Computed values

Compound, Space group, Case, Functional, Remark, Result, measured
Mo6AgS8, R-3, -, GFN1-xTB (tight binding), -, DOS within ~0.4 eV of E_F 0.765 states/eV per atom, -
Sn2Ge3Si3, Cm, +0.5% uniaxial strain along [100], GFN1-xTB (tight binding), -, energy relative to the unstrained structure 0.221 meV/atom; uniaxial normal stress (compression negative) 0.485 GPa, -
trigonal YScAlN3, P3m1, -, PBE, without LO-TO splitting, highest-frequency Γ mode without LO–TO splitting 649 cm⁻¹, -
rhombohedral ScTiC2, R-3m, -, PBEsol, -, formation energy -0.57 eV atom⁻¹, -
Pb2TiSnO6, P4/mmm, -, r2SCAN, doubtful, average electron effective mass 0.79 m0, -
orthorhombic MoTi2Al6, C222, -, r2SCAN, -, DOS within ~0.2 eV of E_F 0.848 states/eV per atom, -
monoclinic ordered Ge0.75Si0.25O2, C2/m, -, PBEsol, -, unit-cell edge length a 8.716 Å; b lattice parameter 5.676 Å; lattice parameter c 4.373 Å; volumetric mass density 5.740 g/cc; mean distance to the closest neighbouring atom 1.827 Å; lattice angle β of the conventional cell 90.20 °, -
tetragonal HfGeTiSiO8, I-4m2, at 10 GPa, PBEsol, -, calculated E_gap 1.52 eV, -
rhombohedral GaP, R-3m, (0001)-plane biaxial strain: +0.75%, PBEsol, doubtful, static k value 13.9, "unstrained GaP (zincblende, F-43m): static permittivity 11.1 (300 K)"
orthorhombic Na4Cr3Mn3O12, F222, -, PBE+U, -, unit-cell edge length a 5.963 Å; b lattice parameter 8.980 Å; lattice parameter c 17.84 Å, -
tetragonal BaSrTi2Se6, P4/mmm, -, r2SCAN, doubtful, DOS within ~0.2 eV of E_F 0.275 states/eV per atom, -
tetragonal ordered Mg0.5Zn0.5O, P4/mmm, -, LDA, without LO-TO splitting, highest-frequency Γ mode without LO–TO splitting 517 cm⁻¹, -